Calculated properties

LAK on r²SCAN geometries gives an O atom (bonded to 1 In, 1 Ga and 2 Zn; to 1 In, 1 Ga and 1 Zn without the defect; 3.78 Å from the defect) at an O vacancy (charge +2; the missing O was bonded to 1 Ga and 2 Zn; nearest metals Zn at 1.9 Å, Ga at 2.1 Å, Zn at 2.6 Å, Zn at 2.8 Å and Zn at 3.3 Å) in amorphous InGaZnO4 (remark: such values missed their lab check; a learned potential made the glass) a ¹⁷O C_Q of 3.62 MHz.